First-principles data

We ran DFT-HSE06 on a (111) film of NbW (about 7 Å thick, with V for the outermost Nb) and found that its density of states N(E) averaged over approximately EF ± 0.2 eV is 0.543 states/eV per atom, its spin polarisation in the vicinity of the Fermi level is 14.89 % and its maximum local spin moment is 2.173 μB.

We ran DFT-PBEsol on the (110) surface of CaYCu2Ga4 (Amm2) (5.3 Å film) (remark: doubtful) and found that its density of states N(E) averaged over approximately EF ± 0.2 eV is 0.603 states/eV per atom.